Relaxed structures from a DFT study of the aqueous equilibrium [Bi(CH3N5)(OH)(H2O)4]²⁺ + CH2N5⁻ ⇌ [Bi(CH3N5)2(OH)2(H2O)2]⁺ + H2O; ligand, in any protonation state: 5-aminotetrazolate

They can include metastable forms and fragments. Learned potentials proposed many of the starting structures.

A dissolved species (1 Bi, 2 C, 10 H, 10 N and 3 O atoms, charge +1, singlet), relaxed in B3LYP-D4 in a continuum of water:
26
pbc="F F F"
Bi 0.48 0.782 0.33
N -2.71 1.212 -1.797
C -1.585 1.396 -2.479
N -0.336 1.335 -1.984
N 0.51 1.592 -3.003
N -0.128 1.81 -4.086
N -1.443 1.696 -3.79
H -3.607 1.204 -2.271
H -2.604 0.895 -0.819
N 0.444 -2.648 2.077
C 0.7 -1.636 2.903
N 0.796 -0.338 2.563
N 1.032 0.359 3.696
N 1.091 -0.422 4.703
N 0.886 -1.679 4.239
H 0.469 -2.426 1.071
H 0.515 -3.606 2.406
O -1.641 0.479 0.675
O 0.595 -1.247 -0.359
O 2.683 0.877 -1.346
H -2.16 1.829 -4.505
H 0.894 -2.484 4.866
H -1.809 -0.421 0.999
H 1.414 -1.366 -0.869
H 2.243 1.214 -2.155
H 3.272 1.593 -1.063

A dissolved species (1 Bi, 2 C, 10 H, 10 N and 3 O atoms, charge +1, singlet), relaxed in B3LYP-D4 in a continuum of water:
26
pbc="F F F"
Bi -1.363 -1.137 0.135
N -0.419 1.576 -2.269
C -0.516 1.925 -0.963
N -0.345 3.158 -0.467
N -0.595 3.059 0.852
N -0.9 1.851 1.171
N -0.861 1.091 0.046
H -0.271 0.58 -2.451
H 0.072 2.231 -2.871
N 2.342 -0.891 -0.686
C 2.065 -1.086 0.596
N 0.842 -1.231 1.144
N 1.007 -1.378 2.478
N 2.242 -1.336 2.784
N 2.929 -1.158 1.633
H 1.556 -0.979 -1.347
H 3.306 -0.878 -1.006
O -1.712 -0.29 2.642
O -0.232 -1.211 -1.72
O -3.306 -0.195 -1.199
H 3.948 -1.093 1.628
H -1.454 0.651 2.489
H -0.963 -0.679 3.13
H -0.463 -2.01 -2.221
H -3.875 -0.899 -1.554
H -3.034 0.328 -1.973

A dissolved species (1 Bi, 2 C, 12 H, 10 N and 4 O atoms, charge +1, singlet), relaxed in B3LYP-D4 in a continuum of water:
29
pbc="F F F"
Bi 0.49 1.206 1.021
N -1.137 -4.228 1.429
C -1.182 -2.884 1.177
N -2.304 -2.217 0.821
N -1.944 -0.942 0.735
N -0.678 -0.851 1.026
N -0.146 -2.046 1.314
H -0.217 -4.657 1.371
H -1.872 -4.777 0.989
N -0.58 1.523 -2.571
C 0.501 0.776 -2.392
N 1.08 0.473 -1.214
N 2.163 -0.292 -1.477
N 2.286 -0.481 -2.73
N 1.265 0.174 -3.33
H -1.083 1.823 -1.722
H -0.976 1.643 -3.499
O -0.8 1.236 3.267
O 2.32 -0.807 1.367
O -1.35 1.884 0.114
O 1.183 3.413 -0.191
H 1.152 0.164 -4.344
H -1.754 1.094 3.141
H -0.731 2.098 3.709
H 1.663 -1.541 1.434
H 2.681 -0.885 0.463
H -2.021 1.184 0.224
H 1.581 4.048 0.426
H 0.408 3.869 -0.558

A dissolved species (1 Bi, 2 C, 8 H, 10 N and 2 O atoms, charge +1, singlet), relaxed in B3LYP-D4 in a continuum of water:
23
pbc="F F F"
Bi -0.32 -0.193 -1.385
N 2.742 -0.611 0.866
C 2.78 -1.363 -0.229
N 1.853 -1.4 -1.205
N 2.259 -2.311 -2.117
N 3.37 -2.831 -1.768
N 3.723 -2.259 -0.591
H 2.009 0.111 0.9
H 3.541 -0.577 1.492
N -1.863 1.864 1.443
C -2.706 1.577 0.456
N -2.419 0.896 -0.668
N -3.557 0.805 -1.391
N -4.519 1.384 -0.788
N -4.02 1.877 0.371
H -0.869 1.665 1.269
H -2.151 2.472 2.203
O -0.963 -1.568 0.106
O 0.54 1.039 0.169
H 4.588 -2.516 -0.114
H -4.609 2.392 1.026
H -0.328 -2.3 0.176
H 0.916 1.847 -0.222

A dissolved species with 12 outer waters (1 Bi, 2 C, 32 H, 10 N and 14 O atoms, charge +1, singlet), relaxed in B3LYP-D4 in a continuum of water:
59
pbc="F F F"
Bi 0.603 -0.785 -2.48
N 3.317 -0.821 0.232
C 3.217 -1.985 -0.445
N 2.448 -2.214 -1.519
N 2.585 -3.522 -1.832
N 3.394 -4.09 -1.019
N 3.81 -3.152 -0.141
H 2.91 -0.018 -0.275
H 4.182 -0.662 0.745
N -0.537 2.159 -0.403
C -1.487 1.568 -1.156
N -1.282 0.776 -2.22
N -2.498 0.454 -2.718
N -3.419 1.004 -2.025
N -2.819 1.71 -1.042
H 0.389 1.717 -0.515
H -0.815 2.39 0.56
O -0.309 -1.366 -0.56
O 1.699 0.723 -1.421
H 4.39 -3.386 0.71
H -3.374 2.182 -0.286
H 0.195 -2.102 -0.177
H 1.979 1.45 -2.021
O -2.809 -2.366 -0.899
H -1.878 -2.024 -0.821
H -2.718 -3.329 -0.951
O -4.16 2.624 1.154
H -4.725 3.409 1.211
H -4.729 1.839 1.393
O -3.543 -1.497 1.629
H -3.397 -1.854 0.721
H -2.668 -1.102 1.852
O 1.142 0.835 -4.585
H 1.487 1.674 -4.192
H 0.316 1.079 -5.031
O 2.644 -3.332 3.559
H 2.22 -2.478 3.287
H 2.678 -3.304 4.527
O -5.484 0.38 1.762
H -6.153 0.15 1.1
H -4.785 -0.326 1.683
O -1.669 2.285 2.249
H -2.6 2.49 1.996
H -1.495 2.768 3.07
O 2.158 2.897 -3.144
H 1.528 3.566 -2.772
H 2.977 3.372 -3.351
O 1.642 -0.948 2.688
H 2.114 -0.861 1.836
H 0.694 -0.774 2.473
O -0.979 -0.412 1.912
H -0.768 -0.579 0.959
H -1.176 0.546 2.005
O 4.995 -3.692 2.234
H 4.191 -3.535 2.796
H 5.65 -3.041 2.53
O 0.243 4.476 -2.02
H -0.077 3.812 -1.37
H 0.555 5.221 -1.485

A dissolved species with 12 outer waters (1 Bi, 2 C, 34 H, 10 N and 15 O atoms, charge +1, singlet), relaxed in B3LYP-D4 in a continuum of water:
62
pbc="F F F"
Bi 0.78 0.6 0.412
N -2.403 1.479 -1.588
C -1.279 1.557 -2.303
N -0.024 1.424 -1.837
N 0.804 1.614 -2.884
N 0.143 1.854 -3.952
N -1.162 1.827 -3.622
H -3.282 1.315 -2.081
H -2.279 1.13 -0.626
N 0.218 -2.851 2.041
C 0.741 -1.944 2.883
N 1.017 -0.665 2.588
N 1.462 -0.091 3.724
N 1.478 -0.935 4.684
N 1.03 -2.106 4.189
H 0.284 -2.59 1.045
H 0.305 -3.834 2.286
O -1.349 0.634 0.88
O 0.489 -1.395 -0.409
O 3.468 0.127 -0.148
H -1.924 2.005 -4.326
H 0.955 -2.967 4.787
H -1.726 -0.244 1.116
H 1.344 -1.789 -0.692
H 3.589 0.65 -0.98
H 3.939 0.625 0.568
O 4.615 1.614 1.822
H 3.844 1.975 2.334
H 5.142 1.123 2.469
O 3.058 -2.458 -0.833
H 3.371 -1.557 -0.572
H 3.38 -2.584 -1.738
O 0.531 3.317 1.297
H -0.412 3.33 1.603
H 0.613 4.015 0.631
O 0.844 -4.33 5.774
H 1.442 -5.044 5.498
H -0.038 -4.735 5.773
O -4.516 0.543 -3.501
H -3.91 -0.239 -3.584
H -5.418 0.192 -3.558
O -1.992 2.85 2.162
H -2.721 3.279 1.69
H -1.86 1.969 1.706
O -1.804 -2.33 -1.291
H -0.897 -1.992 -1.022
H -1.695 -3.286 -1.409
O -2.654 -1.417 -3.728
H -1.892 -1.012 -4.169
H -2.313 -1.715 -2.846
O -3.293 2.164 -5.308
H -3.897 1.633 -4.73
H -3.656 3.063 -5.304
O -2.595 -1.865 1.353
H -2.443 -2.095 0.407
H -1.875 -2.329 1.817
O 3.59 1.459 -2.528
H 3.934 2.363 -2.468
H 2.622 1.563 -2.706
O 2.437 2.539 3.181
H 2.064 1.681 3.485
H 1.78 2.883 2.536

A dissolved species with 12 outer waters (1 Bi, 2 C, 36 H, 10 N and 16 O atoms, charge +1, singlet), relaxed in B3LYP-D4 in a continuum of water:
65
pbc="F F F"
Bi 0.929 0.729 0.729
N -2.067 -4.113 1.188
C -1.774 -2.79 0.939
N -2.651 -1.902 0.428
N -2.015 -0.735 0.415
N -0.823 -0.919 0.9
N -0.619 -2.195 1.246
H -1.249 -4.722 1.192
H -2.81 -4.487 0.598
N -1.002 1.019 -2.622
C -0.31 -0.135 -2.477
N 0.688 -0.341 -1.61
N 1.147 -1.588 -1.842
N 0.495 -2.142 -2.795
N -0.426 -1.253 -3.214
H -1.039 1.581 -1.758
H -1.878 0.957 -3.138
O 0.291 1.099 3.006
O 1.971 -1.516 1.953
O -0.772 1.944 0.113
O 1.989 3.065 0.702
H -1.14 -1.487 -3.966
H 1.088 0.879 3.55
H 0.014 2.032 3.253
H 1.166 -2.077 1.867
H 2.576 -1.781 1.207
H -1.602 1.47 0.301
H 2.694 2.971 1.387
H 1.332 3.742 0.979
O -4.956 -2.27 -1.052
H -4.15 -2.12 -0.485
H -5.589 -1.588 -0.78
O -4.652 -2.346 -3.762
H -5.021 -3.205 -4.016
H -4.729 -2.313 -2.774
O -2.304 -1.869 -5.033
H -3.164 -2.032 -4.561
H -2.485 -1.152 -5.66
O 1.238 2.477 -3.894
H 0.388 2.111 -3.571
H 1.022 3.369 -4.205
O -0.52 3.54 3.68
H -0.509 3.997 2.802
H 0.136 4.005 4.22
O -0.378 4.366 1.114
H -0.671 3.517 0.677
H -0.791 5.097 0.631
O 2.688 0.219 3.895
H 2.533 -0.561 3.308
H 2.988 -0.127 4.749
O 4.325 0.678 -0.195
H 4.215 1.131 0.669
H 3.886 1.269 -0.849
O -3.097 -4.215 3.905
H -2.318 -4.148 4.477
H -2.732 -4.202 2.991
O 3.099 2.59 -1.814
H 2.421 2.521 -2.524
H 2.621 2.913 -1.022
O 3.947 2.048 2.272
H 4.734 2.445 2.673
H 3.582 1.423 2.944
O 3.494 -1.93 -0.227
H 3.811 -0.992 -0.255
H 2.74 -1.951 -0.856

A dissolved species with 12 outer waters (1 Bi, 2 C, 36 H, 10 N and 16 O atoms, charge +1, singlet), relaxed in B3LYP-D4 in a continuum of water:
65
pbc="F F F"
Bi 0.469 0.63 -0.051
N -2.621 1.551 -2.199
C -1.482 2.111 -2.642
N -0.266 1.936 -2.107
N 0.6 2.627 -2.876
N -0.009 3.201 -3.844
N -1.314 2.895 -3.725
H -3.499 1.945 -2.528
H -2.573 1.239 -1.216
N -0.874 -2.599 1.522
C -0.002 -1.948 2.293
N 0.638 -0.804 1.992
N 1.396 -0.484 3.061
N 1.261 -1.353 3.989
N 0.393 -2.282 3.541
H -0.915 -2.3 0.542
H -1.203 -3.53 1.797
O -1.676 0.89 0.408
O -0.191 -1.233 -0.969
O 2.899 -0.269 -0.944
H -2.03 3.253 -4.409
H 0.108 -3.125 4.119
H -2.046 0.059 0.748
H 0.567 -1.853 -1.026
H 2.847 -0.012 -1.902
H 3.472 0.409 -0.512
O 0.748 3.172 1.244
H 1.376 2.825 1.924
H -0.148 3.219 1.655
O 0.491 -0.547 -4.85
H -0.303 -0.744 -4.289
H 0.186 0.102 -5.502
O -2.153 -3.736 6.878
H -2.594 -4.468 7.337
H -2.879 -3.171 6.568
O -1.599 -1.192 -3.216
H -1.081 -1.223 -2.359
H -2.198 -0.436 -3.094
O 2.164 -2.882 -0.727
H 2.589 -1.993 -0.71
H 2.078 -3.134 0.205
O -1.875 3 2.033
H -2.026 2.708 2.945
H -1.888 2.166 1.483
O -3.139 3.831 -5.533
H -3.807 4.422 -5.15
H -3.65 3.126 -5.962
O 2.623 0.561 -3.518
H 2.257 1.443 -3.323
H 1.875 0.108 -3.982
O 2.471 3.682 -0.858
H 2.039 3.339 -1.664
H 1.773 3.623 -0.168
O -0.44 -4.499 4.835
H -0.973 -4.862 4.093
H -1.086 -4.267 5.542
O 4.102 1.845 0.312
H 3.598 2.551 -0.173
H 5.039 2.077 0.227
O 2.733 2.021 2.764
H 3.302 1.912 1.97
H 2.354 1.13 2.934
O -1.767 -5.243 2.49
H -2.725 -5.393 2.534
H -1.413 -6.03 2.045
